DFT results

L10 NiFe(110) surface, 3.5 Å thick film; PBEsol; surface energy per unit area 2.68 J/m^2
orthorhombic Ru3Co(100) surface (Imm2, #44), 5.3 Å thick film; PBEsol; surface energy per unit area 3.50 J/m^2
L1₁-ordered PtCu(11-20) surface, 5.5 Å thick film; PET-MAD-S 1.6 (machine-learned potential); surface energy per unit area 2.22 J/m^2
rhombohedral ordered AlAs0.5Sb0.5(11-20) surface (R3m, #160), 12.6 Å thick film; optB88-vdW (remark: doubtful: it includes the strain energy of another functional's geometry); surface energy per unit area 0.71 J/m^2